* AlN(0001), with NH2 on three in four of the top Al atoms and NH3 on the rest, C atom (in C4HF5; bonded to F and 2 C, and to N of the surface) of reacted hexafluorobutadiene (split into C4HF5 (with H from the slab, on N) and F (with no bond to the surface)), coverage 1.00 per nm²: PBEsol ΔSCF on r2SCAN+rVV10 geometries (remark: not checked against measurements; the slab has an unscreened polarization field; other products may be lower) core-level C 1s binding-energy shift (relative to C bonded to 2 C and F in gaseous C4F6) -1.90 eV
* Li-Al co-doped wurtzite ZnO with 8.33% Li and 8.33% Al on the cation sites, zero pressure, one Zn40Li4Al4O48 SQS: r2SCAN+rVV10 effective coordination number of Zn 3.9, mean bond length of Zn 1.960 Å, effective coordination number of Li 4.0, mean bond length of Li 1.951 Å, effective coordination number of Al 4.0, mean bond length of Al 1.790 Å
* Zr–Rh pair (neutral atoms, isolated), pair energy minus the sum of the isolated-atom energies, lowest state found: scalar-relativistic MP2 (remark: not checked against measurements; far from CCSD(T), as second order isn't enough) interaction energy (1.4 Å apart) 16.98 eV, interaction energy (1.5 Å apart) 6.430 eV, interaction energy (1.6 Å apart) -0.044 eV, interaction energy (1.8 Å apart) -6.111 eV
* H transfer from CH3CH2OH* to Me-amd* to form HMe-amd* and CH3CH2O* on Ir(111), HMe-amd: N,N'-dimethylacetamidine, Me-amd: N,N'-dimethylacetamidinate: harmonic transition-state theory on rev-vdW-DF2 (remark: this method missed its lab check on barriers) log10 of the forward rate constant in s⁻¹ (200 °C, per site at unit coverages) 8.5, log10 of the forward rate constant in s⁻¹ (300 °C, per site at unit coverages) 9.0, log10 of the forward rate constant in s⁻¹ (400 °C, per site at unit coverages) 9.3, log10 of the backward rate constant in s⁻¹ (300 °C, per site at unit coverages) 13.1
* quartz (SiO2) [P3221, trigonal], missing Si atom paired with Hf at the Si position (V_{Si}–Hf_{Si}), q = 0: DFT (r2SCAN) Bader charge of O (one atom 3.9 Å from the defect's centre) -1.61 e, Bader charge of Si (one atom 4.0 Å from the defect's centre) 3.23 e
* indium gallium zinc oxide (InGaZnO4) [P2/m, monoclinic], interstitial O paired with Si at the Ga position (O_{i}–Si_{Ga}), Ga and Zn ordered in rows, charge 0, spin 1/2, about C1 symmetry, nucleus: O with 1 Si at 1.70 Å and 1 Ga at 1.83 Å, 2.02 Å from the atom with the most spin: hybrid DFT (HSE06) (remark: this charge is never the stable one) isotropic ¹⁷O hyperfine coupling a -71.2 MHz, axial ¹⁷O hyperfine coupling b (A∥ = a + 2b) -71.6 MHz, quadrupole coupling eQVzz/h of ¹⁷O 7.30 MHz, field-gradient asymmetry η 0.60, net spin on the atom (in its Voronoi cell) 0.421 electrons, net s spin on the atom (in its PAW sphere) 0.012 electrons
* otherwise Cl-passivated Si(001)-2×1 surface, reaction SbCl3(g) → SbCl2* + Cl* (dissociative adsorption) at the two atoms of one dimer (bare Si and bare Si), A = 2.36 nm² per surface cell: RPBE//r2SCAN+rVV10 (remark: not checked against measurements) adsorption energy before reaction (negative if bound) 0.33 eV, reaction energy (from the separated reactants to the product) -0.97 eV
* the reaction SiHCl2* → SiCl2* + H* on Ni(111): r2SCAN+rVV10//rev-vdW-DF2 (remark: not checked against measurements) reaction energy (each species adsorbed separately) -0.55 eV
* bond scission of adsorbed CH3CH2NHCH3 that gives CH3CHNHCH3* and H* on rhodium (111): rev-vdW-DF2 (remark: this method missed its lab check) activation barrier from the adsorbed reactant 0.63 eV, energy of the transition state relative to the gas-phase reactant -0.80 eV
* cyclo[C(CHC)CCHCHCH]* -> cyclo[C(CHC)CCCHCH]* + H* on Al-terminated RuAl(100): rev-vdW-DF2 (remark: this method missed its lab check) activation barrier from the adsorbed reactant 1.53 eV
* Cl-terminated Si(001)-(2×1), reaction P(SiH3)3(g) + Cl* → P(SiH3)2* + SiH3Cl(g) (exchange with a surface group; the two bonds swap partners) at a surface Ge atom next to Ge, A = 2.36 nm² per surface cell: HSE06-D3(BJ)//r2SCAN+rVV10 (remark: not checked against measurements; includes a rearrangement after desorption) desorption energy of the gaseous product -0.24 eV
* bare Ru(0001) surface, surface Ru atom (bonded to 9 Ru, and to C of the adsorbate; level with the adsorbate-free surface's top heavy atom; one of 4 alike) beside reacted Pt(MeCp)Me3 (split into C2H6Pt (on Ru), C6H7 (on Ru) and CH3 (on Ru)), θ = 0.99 nm⁻²: r2SCAN on r2SCAN+rVV10 geometries (remark: other products may be lower) Bader charge of Ru (ground state) 0.12 e, Bader charge of Ru (with the core hole, counting its charge) -0.18 e, range of the initial-state Ru 3d5/2 shifts over the like atoms (highest less lowest) 0.13 eV
* gaseous [LiH]2, name: lithium hydride dimer: ωB97X-D3(BJ) Hirshfeld charge on each Li atom 0.37 e, Hirshfeld charge on each H atom -0.37 e
* Ga2O3 in the amorphous phase, O atom (bonded to 4 Ga; to 3 Ga without the defect; 2.58 Å from the defect) at interstitial H (charge -1; as H on metal; nearest metals Ga at 1.6 Å, Ga at 2.5 Å, Ga at 2.6 Å, Ga at 2.8 Å and Ga at 3.7 Å): DFT (r2SCAN) (remark: not checked against measurements; a learned potential made the glass; usually not the lowest form at this charge; includes a lasting rearrangement of the glass; without the cell's charged background, about 0.2 eV higher per unit of positive charge; with the core hole its sign may differ) initial-state O 1s binding-energy shift (relative to its element's mean in the defect-free film) -0.46 eV, initial-state O 1s binding-energy shift (relative to the same atom without the defect) -0.52 eV
* In-Ga-Zn oxide (amorphous, 5:1:6 metal atomic ratio), O atom (bonded to 1 In, 1 Ga and 2 Zn; 3.45 Å from the defect) at interstitial H (charge -1; as a hydroxyl; nearest metals Zn at 2.4 Å, Zn at 2.5 Å, In at 2.7 Å, Zn at 2.9 Å and Zn at 3.3 Å): HSE06 on r2SCAN geometries (remark: such values missed their lab check; a learned potential made the glass; it may ionize in a larger cell; metals trap two of the electrons, and in HSE06 such forms are almost never as stable as charge +1; the sign means little, as η is near 1) quadrupole coupling C_Q of ¹⁷O -1.71 MHz
* a-TiO2 with a surface OH coverage of 4.1 per nm², reaction O-H* + Hf(NMe2)4 → O-Hf(NMe2)3* + HNMe2 (Hf(NMe2)4 = tetrakis(dimethylamido)hafnium) at a full inhibitor layer of butylphosphonic acid (bound by BuPO3H2 + OH* → PC4H10O3* + H2O; 3.4 per nm²), A = 1.46 nm² per cell: rev-vdW-DF2//r2SCAN+rVV10 (remark: not checked against measurements; from a constrained structure, not a true saddle; one patch of a glass that a learned potential made) transition-state energy (relative to the separated reactants) 5.39 eV, activation barrier (from the adsorbed state) 6.28 eV, shift of the transition-state energy by the inhibitor (inhibited less uninhibited surface, each at its best site) 7.15 eV
* OCHC(O)O on the (111) surface of copper: optB88-vdW//rev-vdW-DF2 (remark: the same calculation in rev-vdW-DF2 missed its lab check) formation energy (against H2O(g), CH4(g) and H2(g)) 3.69 eV
* bare (001) surface of C54-TiSi2, C atom (bonded to 3 H and N; one of 6 alike) of intact adsorbed HfCp(NMe2)3, θ = 0.64 nm⁻²: r2SCAN ΔSCF on r2SCAN+rVV10 geometries (remark: not checked against measurements; the thin slab distorts; the surface is metastable, as it has a lower form; partly dissociated, with a bond stretched by over 18%; the hole is probably overscreened in this small cell; a charge-transfer final state, so the main line may lie higher) core-level C 1s binding-energy shift (relative to C bonded to 3 H and N in gaseous HfCp(NMe2)3, after adding the adsorbate-free surface's work function) -0.95 eV, final-state (screening) part of the C 1s shift (relative to C bonded to 3 H and N in gaseous HfCp(NMe2)3, after adding the adsorbate-free surface's work function) -1.49 eV
* reaction RuOF(g) → RuO(g) + F(g): r2SCAN-D4//ωB97X-D3(BJ) (remark: not checked against measurements; a ground state's spin is unsure) bond dissociation energy at 0 K 4.50 eV
* pristine W(110), reaction HfI4 → HfI3* + I*, A = 1.13 nm² per cell: r2SCAN+rVV10 (remark: this method missed its lab check on barriers) activation barrier (from the adsorbed state) 0.34 eV, transition-state energy (relative to the separated reactants) -5.19 eV
* gaseous MoCpH(CO)⁻, anion of: carbonyl(cyclopentadienyl)hydridomolybdenum: ωB97M-V//ωB97X-D3(BJ) (remark: a ground state's spin is unsure) ground-state spin multiplicity 2
* NH2/NH-terminated amorphous Si3N4 after structural rearrangement, one impact of a neutral 5 eV H atom, incident along the normal, on a line that passes 1.12 Å from N 4.2 Å below the top and 0.41 Å from Si 5.2 Å below the top, slab at 0 K, at the moment of the greatest force on the projectile: RPBE on r2SCAN geometries (remark: not checked against measurements; one trajectory, not a mean; a learned potential made the glass) potential energy (relative to the slab at rest and the projectile far away) 3.93 eV
* Mg-doped wurtzite ZnO with Mg on 33.3% of cation sites, (0001) epitaxial film, -3% biaxial strain, alloy modeled by one Zn32Mg16O48 SQS: DFT-PBEsol (remark: the same calculation in r2SCAN+rVV10 missed its lab check) optical permittivity perpendicular to c 4.07, optical permittivity along c 4.23
* transition state in the aqueous cleavage of the Ge-Ge bond of Ge(GeH3)2F-GeH3 (a cluster model of germanium) by HF, 3 further explicit waters, etchant at 1 mol/L, direct path with no adduct; at this point: Ge-F forms, Ge-Ge breaks and 4 H transfers: ωB97M-V/SMD//B3LYP-D4 Ge-Ge Wiberg bond order (bond to the leaving group) 0.08, intrinsic atomic orbital charge on the central Ge 0.95 e, intrinsic atomic orbital charge on the leaving Ge -0.25 e, Ge-F Wiberg bond order (forming bond) 0.54
* Ge-doped monoclinic Hf0.5Zr0.5O2 (P21/c) with 6.25% of cation sites doped and uncompensated O vacancies on 3.12% of O sites, zero pressure, one Hf15Zr15Ge2O62 SQS: DFT-PBEsol (remark: not checked against measurements) mean static permittivity (at fixed strain) 20.2, mean optical permittivity 5.26, lowest principal static permittivity (at fixed strain) 17.5, middle principal static permittivity (at fixed strain) 20.8, highest principal static permittivity (at fixed strain) 22.3
* Ti2CN [I41/amd, tetragonal], H interstitial (H_{i}), H absorbed from H2 gas into its preferred site, coordinated to 1 C: DFT (r2SCAN) (remark: not checked against measurements) solution energy (without zero-point energy) 1.65 eV, solution energy (with zero-point energy) 1.82 eV
* antipolar orthorhombic ZrO2 (space group Pbca) in which lanthanum and gallium substitute for 3.12% and 3.12% of the cations, respectively, and 1.56% of the oxygen sites are left empty to compensate, zero pressure, one Zr30LaGaO63 SQS: r2SCAN+rVV10 mean Bader charge of La 2.13 e, mean Bader charge of Zr 2.68 e, mean Bader charge of Ga 2.01 e, mean Bader charge of O -1.34 e
* the reaction SiH2N(CH3)2* → N(CH3)2* + SiH2* on Si-terminated Mo3Si(110): rev-vdW-DF2 (remark: not checked against measurements) reaction energy (each species adsorbed separately) 0.28 eV
* intermetallic NiAl [Pm-3m, cubic], freestanding (111) thin film (t = 1.07 nm), 13 atomic layers, Al-terminated on both sides, ordered Cl adlayer of 7.1 atoms/nm² on the top surface, T = 300 K, transport along [10-1]: DFT (r2SCAN) (remark: not checked against measurements) ballistic conductance per width (Fermi level shifted by -0.2 eV) 10.4 G₀/nm, ballistic conductance per width (Fermi level shifted by -0.1 eV) 8.78 G₀/nm, ballistic conductance per width (Fermi level shifted by +0.1 eV) 10.2 G₀/nm, ballistic conductance per width (Fermi level shifted by +0.2 eV) 9.61 G₀/nm
* Sn on Se's site in free-standing monolayer 1T-SnSe2: r2SCAN+rVV10 (remark: such values missed their lab check) transition level above valence band (+1/0) 0.57 eV, transition level below conduction band (+1/0) 0.53 eV, transition level relative to the vacuum level (+1/0) -5.77 eV
* Mo [Im-3m], Sc on Mo's site at the 1/2⟨111⟩ screw dislocation, Burgers vector 1/2⟨111⟩, line along ⟨111⟩, one defect per 8.1 Å of line: DFT-PBEsol distance from Sc to its nearest atom (in the bulk) 2.76 Å, Löwdin charge of Sc (in the bulk) 0.14 e
* Al, substitutional Cu (Cu_{Al}): DFT-PBEsol (remark: this method missed its lab check) relaxation volume -6.6 Å³, slope of the formation energy with tensile biaxial strain in the (111) plane 38 meV/%, slope of the formation energy with tensile strain under uniaxial stress along [100] 10 meV/%